Calculated properties

Mn2TaV in Fm-3m by r²SCAN, from the optical spectrum → plasma frequency of the conduction electrons 3.68 eV
NbS4 in P4/mcc by DFT-r2SCAN → optical transmission window width above the lowest-energy plasmon 0.19 eV, width of the photon-energy interval showing hyperbolic behaviour 0.61 eV, C* (CIE L*C*h) 6, L* 63, redness (a*) 3, b* value -4
GaMg2Zn in I4/mcm, (210) surface plane by DFT-r2SCAN → vacuum work function 3.82 eV
tetragonal bismuth oxide iodide in P4/nmm by DFT-HSE06 → calculated band gap 2.33 eV [lab value: band gap 1.77 eV]